r2SCAN meta-GGA run on RhRuY2 [Fm-3m, #225] finished: enthalpy of formation = -0.60 eV per atom
r2SCAN meta-GGA run on Mo2Be3B2 [C2/m] finished: enthalpy of formation = -0.35 eV per atom
r²SCAN+rVV10 run on Ca4CeTh3As8 [R-3m] finished: enthalpy of formation = -1.57 eV per atom
r²SCAN+U+rVV10 run on CrSb2F12 [P-1, #2] finished: enthalpy of formation = -2.52 eV per atom
r²SCAN+rVV10 run on Bi4In2Ca3 [Pnnm, #58] finished: enthalpy of formation = -0.68 eV per atom
r²SCAN+rVV10 run on C12H25Cl3CuN4 [R3, #146] finished: enthalpy of formation = -0.21 eV per atom
r²SCAN+rVV10 run on Au2FrAs [Cmcm, #63] finished: enthalpy of formation = -0.35 eV per atom
r²SCAN+rVV10 run on C22H28N2NiO10 [P-1] finished: enthalpy of formation = -0.43 eV per atom
r2SCAN meta-GGA run on GaTlK2F6 [R-3, #148] finished: enthalpy of formation = -2.81 eV per atom
r2SCAN meta-GGA run on Ba2DyOsO6 [Fm-3m] finished: enthalpy of formation = -2.79 eV per atom
r²SCAN+rVV10 run on CdCs6S4 [P63mc, #186] finished: enthalpy of formation = -1.28 eV per atom
r2SCAN meta-GGA run on Nb2BaRb2O7 [C2/m, #12] finished: enthalpy of formation = -2.85 eV per atom
r2SCAN meta-GGA run on Li5CuP2O8 [Pm, #6] finished: enthalpy of formation = -2.35 eV per atom
r²SCAN+rVV10 run on MgPb4Se5 [R-3m, #166] finished: enthalpy of formation = -0.80 eV per atom
r²SCAN+rVV10 run on GdTlSe4 [P4/nbm, #125] finished: enthalpy of formation = -1.05 eV per atom
r2SCAN meta-GGA run on RbCsTeF6 [P3, #143] finished: enthalpy of formation = -2.65 eV per atom